Q: What does r²SCAN give for Pt3Pu2Si5 (space group Ibam)?
A: The maximum magnetic moment on an individual atom is 4.89 Bohr magnetons, the saturation magnetic polarisation J_s is 0.00 T, the abs((N_↑ − N_↓)/(N_↑ + N_↓)) at E_F is 0.0 % and the FM stabilisation energy against the most favourable competing order is -33 meV per magnetic atom.